First-principles data

HSE06 gives the $\mathrm{V_{Ga}}$-$\mathrm{Si_{Ga}}$ associate in gallium nitride (charge -1, spin 1/2, about C1 symmetry, nucleus: Ga with 4 N at 1.92 to 1.96 Å, 1.92 Å from the atom with the most spin, the higher in isotropic coupling's size of 2 such) (remark: the isotropic part lacks core polarization) a gallium-69 contact hyperfine constant of -102 MHz and a ⁶⁹Ga anisotropic hyperfine parameter b (A∥ = a + 2b) of 1.10 MHz.